Calculated properties

K₂TcCl₆ (potassium hexachlorotechnetate) in Fm3̄m, No. 225; DFT-r2SCAN; volume per atom 27 A^3/atom
Rb₂Mn₅S₆ in Cm, No. 8; DFT-r2SCAN; density 3.16 g cm⁻³; energy relative to competing phases 52 meV per atom; cohesive energy 3.92 eV/atom
Ir₂MnAl in P4/mmm, No. 123; r2SCAN with spin-orbit coupling in second variation; r2SCAN orbital moment on the atom with the largest magnetic moment 0.050 Bohr magnetons
NaCrSi2O6 in C2/c; r2SCAN+U; density 3.59 g cm⁻³; energy relative to competing phases -37 meV per atom [measured: density = 3.55 g/cm³ (ureyite (kosmochlor))]
HfBe₆B₆ in R3̄m, No. 166; DFT-r2SCAN; formation energy 0.3 eV/atom
Li₄BeP₂ in Pmm2, No. 25; LAK; volume per atom 13 A^3/atom
Ba₅Mn₂O₇ in P1̄, No. 2; r2SCAN+U; largest atomic magnetic moment 3.82 Bohr magnetons; saturation magnetization 0.00 T; energetic preference for ferromagnetism over the lowest-lying alternative ordering -115.2 meV per magnetic atom
Li₄Cu₂Se₃ in P3̄m1, No. 164; r2SCANh; calculated band gap 2.3 eV
ScHfOs2 in Fm-3m; DFT-r2SCAN; total magnetic moment per atom 0.0 μB per atom
MnHf₂O₆ in P4₂/mnm, No. 136; DFT-PBE; largest atomic magnetic moment 2.44 Bohr magnetons; saturation magnetization 0.00 T; energetic preference for ferromagnetism over the lowest-lying alternative ordering -7 meV per magnetic atom
Mo₂O₃(PO₄)₂ in P1̄, No. 2; r2SCAN+U; formation energy -2.1 eV/atom
Rb2MnF5 in I4mm; r2SCAN+U; volume per atom 19 A^3/atom